{"compound": "(010) InSi3C3N surface", "space_group": "Pm", "method": "r2SCAN", "remark": "may be polar", "surface energy γ [J m⁻²]": 2.3}
{"compound": "(012) ZrGe4O10 surface", "space_group": "P-1", "method": "r2SCAN", "surface energy γ [J m⁻²]": 1.2}
{"compound": "(210) antiperovskite Sc3InC surface", "method": "r2SCAN", "surface energy γ [J m⁻²]": 2.0}
{"compound": "(101) CaFe4Al8 surface", "space_group": "I4/mmm", "method": "r2SCAN", "surface energy γ [J m⁻²]": 1.7}
{"compound": "(021) MgPb2Bi2 surface", "space_group": "Cmc21", "method": "r2SCAN+rVV10", "surface energy γ [J m⁻²]": 0.4}
{"compound": "(110) Co8Ge surface", "space_group": "I4/mmm", "method": "r2SCAN", "surface energy γ [J m⁻²]": 2.0}
{"compound": "FeCoB3", "space_group": "Cmcm", "system": "(111) surface", "method": "r2SCAN", "surface energy γ [J m⁻²]": 1.7}
{"compound": "(11-23) Ho3VO6 surface", "space_group": "R-3", "method": "r2SCAN", "remark": "may be polar", "surface energy γ [J m⁻²]": 1.4}
{"compound": "(10-13) CaIn2 surface", "space_group": "P63/mmc", "method": "r2SCAN", "surface energy γ [J m⁻²]": 0.8}
{"compound": "(230) orthorhombic molybdenum hexafluoride surface", "method": "r2SCAN+rVV10", "surface energy γ [J m⁻²]": 0.1}
{"compound": "(011) CaGaP surface", "space_group": "Pnma", "method": "r2SCAN", "surface energy γ [J m⁻²]": 0.8}
{"compound": "(101) MgHg2Te3 surface", "space_group": "Cc", "method": "r2SCAN", "surface energy γ [J m⁻²]": 0.2}
{"compound": "(213) Cu2HgSnTe4 surface", "space_group": "I-42m", "method": "r2SCAN+rVV10", "surface energy γ [J m⁻²]": 0.5}
{"compound": "(123) Ta8B11 surface", "space_group": "Imm2", "method": "r2SCAN", "surface energy γ [J m⁻²]": 3.0}
{"compound": "MgCdSe2", "space_group": "Pmn21", "system": "(010) surface", "method": "r2SCAN+rVV10", "surface energy γ [J m⁻²]": 0.5}
{"compound": "Ta2Pt3Se8", "space_group": "Pbam", "system": "(010) surface", "method": "r2SCAN", "surface energy γ [J m⁻²]": 0.2}